Computed values

Compound & Space group & Method & Result \\
\hline
Eu3K9Si12O32F2 & P-1, triclinic & DFT (r2SCAN) & silicon 3p occupation number per atom 0.9; occupied Si 3p band center relative to the valence band maximum -5.02 eV; oxygen 2p occupation number per atom 5.1; occupied O 2p band center relative to the valence band maximum -3.07 eV; fluorine 2p occupation number per atom 5.8; occupied F 2p band center relative to the valence band maximum -1.48 eV \\
SnCs4O4 & P2_1/c, monoclinic & r2SCAN+rVV10 & cesium 5p occupation number per atom 5.9; occupied Cs 5p band center relative to the valence band maximum -7.45 eV; tin 5s occupation number per atom 0.8; occupied Sn 5s band center relative to the valence band maximum -6.08 eV; tin 5p occupation number per atom 1.1; occupied Sn 5p band center relative to the valence band maximum -1.98 eV \\
Ce2PH4 & R-3m & DFT (r2SCAN) & cerium 5d occupation number per atom 2.2; cerium 4f occupation number per atom 1.0; occupied Ce 4f band center relative to the Fermi level -0.80 eV; phosphorus 3p occupation number per atom 3.6; occupied P 3p band center relative to the Fermi level -1.77 eV; hydrogen 1s occupation number per atom 1.1 \\
SnCa4Sb & P4/mmm, tetragonal & DFT (r2SCAN) & antimony 5p occupation number per atom 5.0; occupied Sb 5p band center relative to the Fermi level -3.10 eV \\
Zr3ScN & P2_1/c, monoclinic & DFT (r2SCAN) & scandium 3d occupation number per atom 1.7; occupied Sc 3d band center relative to the Fermi level -0.85 eV; zirconium 4d occupation number per atom 2.9; occupied Zr 4d band center relative to the Fermi level -1.58 eV; nitrogen 2p occupation number per atom 4.1; occupied N 2p band center relative to the Fermi level -4.74 eV \\
Pu3ThCs2O12 & R-3, rhombohedral & r2SCAN+U & cesium 5p occupation number per atom 5.9; occupied Cs 5p band center relative to the valence band maximum -7.39 eV; thorium 6d occupation number per atom 1.3; occupied Th 6d band center relative to the valence band maximum -3.09 eV; thorium 5f occupation number per atom 0.7; occupied Th 5f band center relative to the valence band maximum -2.00 eV \\
ordered Hf0.25Zr0.75Ru & R-3m, rhombohedral & DFT (r2SCAN) & hafnium 5d occupation number per atom 2.8; occupied Hf 5d band center relative to the Fermi level -3.01 eV; zirconium 4d occupation number per atom 2.9; occupied Zr 4d band center relative to the Fermi level -3.00 eV; ruthenium 4d occupation number per atom 7.4; occupied Ru 4d band center relative to the Fermi level -2.84 eV \\
TiFeCs2S4 & Fddd, orthorhombic & r2SCAN+rVV10 & cesium 5p occupation number per atom 6.0; occupied Cs 5p band center relative to the valence band maximum -8.45 eV; iron 3d occupation number per atom 6.3; occupied Fe 3d band center relative to the valence band maximum -3.31 eV; titanium 3d occupation number per atom 2.7; sulfur 3p occupation number per atom 4.9 \\
CsNp(SO4)2 & P21/c & r2SCAN+U & sulfur 3p occupation number per atom 1.2; occupied S 3p band center relative to the valence band maximum -8.30 eV; oxygen 2p occupation number per atom 4.8; occupied O 2p band center relative to the valence band maximum -5.00 eV \\
NaCl-type cuprous bromide & - & DFT (r2SCAN) & copper 3d occupation number per atom 9.9; occupied Cu 3d band center relative to the valence band maximum -1.32 eV; bromine 4p occupation number per atom 5.5; occupied Br 4p band center relative to the valence band maximum -4.76 eV \\
AlRuNiHf & F-43m, cubic & DFT (r2SCAN) & aluminum 3p occupation number per atom 2.3; occupied Al 3p band center relative to the Fermi level -3.70 eV \\
ZnNiZrSc & F-43m, cubic & DFT (r2SCAN) & zinc 3d occupation number per atom 9.9; occupied Zn 3d band center relative to the Fermi level -7.48 eV \\
Bi2RuY6 & P-62m, hexagonal & r2SCAN+rVV10 & yttrium 4d occupation number per atom 2.0; occupied Y 4d band center relative to the Fermi level -1.70 eV; ruthenium 4d occupation number per atom 7.5; occupied Ru 4d band center relative to the Fermi level -1.95 eV; bismuth 6s occupation number per atom 1.6; occupied Bi 6s band center relative to the Fermi level -11.35 eV \\
MnCPH6Cl3 & P1, triclinic & r2SCAN+rVV10 & manganese 3d occupation number per atom 5.2; occupied Mn 3d band center relative to the valence band maximum -2.05 eV; carbon 2p occupation number per atom 3.5; phosphorus 3p occupation number per atom 2.9; hydrogen 1s occupation number per atom 0.7; occupied H 1s band center relative to the valence band maximum -6.35 eV \\
AcTl2O & P4/nmm & r2SCAN+rVV10 & actinium 6d occupation number per atom 1.3; occupied Ac 6d band center relative to the Fermi level -4.29 eV; actinium 5f occupation number per atom 0.4; occupied Ac 5f band center relative to the Fermi level -3.94 eV; thallium 6s occupation number per atom 1.4; occupied Tl 6s band center relative to the Fermi level -6.06 eV \\
VPO4·H2O & C2/c, monoclinic & r2SCAN+U & vanadium 3d occupation number per atom 3.1; occupied V 3d band center relative to the valence band maximum -2.08 eV; hydrogen 1s occupation number per atom 0.4; occupied H 1s band center relative to the valence band maximum -8.94 eV; phosphorus 3p occupation number per atom 1.0; occupied P 3p band center relative to the valence band maximum -6.37 eV \\
Ga3Au2Zr2 & Cmcm, orthorhombic & DFT (r2SCAN) & zirconium 4d occupation number per atom 3.1; occupied Zr 4d band center relative to the Fermi level -2.17 eV; gold 5d occupation number per atom 9.6; occupied Au 5d band center relative to the Fermi level -5.32 eV; gallium 4s occupation number per atom 1.2; occupied Ga 4s band center relative to the Fermi level -6.88 eV \\
bromine(I) fluoride & P2_12_12_1, orthorhombic & r2SCAN+rVV10 & bromine 4p occupation number per atom 4.3; occupied Br 4p band center relative to the valence band maximum -2.42 eV; fluorine 2p occupation number per atom 5.4; occupied F 2p band center relative to the valence band maximum -3.33 eV \\
UAgTlSe4 & P-1, triclinic & r2SCAN+rVV10 & uranium 5f occupation number per atom 2.9; occupied U 5f band center relative to the Fermi level -0.95 eV; selenium 4p occupation number per atom 4.3; occupied Se 4p band center relative to the Fermi level -2.72 eV \\
Mo6W3V2Ta & Cmmm, orthorhombic & DFT (r2SCAN) & tantalum 5d occupation number per atom 4.0; occupied Ta 5d band center relative to the Fermi level -2.18 eV; vanadium 3d occupation number per atom 3.9; occupied V 3d band center relative to the Fermi level -1.51 eV; tungsten 5d occupation number per atom 4.9; occupied W 5d band center relative to the Fermi level -2.99 eV \\
Fe5Mn2V & I4/mmm, tetragonal & DFT (r2SCAN) & vanadium 3d occupation number per atom 3.9; occupied V 3d band center relative to the Fermi level -2.48 eV; manganese 3d occupation number per atom 5.8; occupied Mn 3d band center relative to the Fermi level -1.80 eV; iron 3d occupation number per atom 6.8; occupied Fe 3d band center relative to the Fermi level -2.38 eV \\
SnRu5Zr2Si2 & P4/mbm, tetragonal & DFT (r2SCAN) & zirconium 4d occupation number per atom 2.8; occupied Zr 4d band center relative to the Fermi level -2.73 eV; ruthenium 4d occupation number per atom 7.5; occupied Ru 4d band center relative to the Fermi level -2.75 eV; tin 5s occupation number per atom 1.2; occupied Sn 5s band center relative to the Fermi level -8.56 eV \\
GaZnMg2 & P2_1/m, monoclinic & DFT (r2SCAN) & zinc 3d occupation number per atom 10; occupied Zn 3d band center relative to the Fermi level -7.73 eV; gallium 4s occupation number per atom 1.7; occupied Ga 4s band center relative to the Fermi level -6.59 eV; gallium 4p occupation number per atom 3.7; occupied Ga 4p band center relative to the Fermi level -2.76 eV \\
PdSeI2 & P-1, triclinic & r2SCAN+rVV10 & palladium 4d occupation number per atom 9.0; occupied Pd 4d band center relative to the valence band maximum -2.50 eV; selenium 4p occupation number per atom 4.1; occupied Se 4p band center relative to the valence band maximum -3.67 eV; iodine 5p occupation number per atom 5.1; occupied I 5p band center relative to the valence band maximum -2.33 eV \\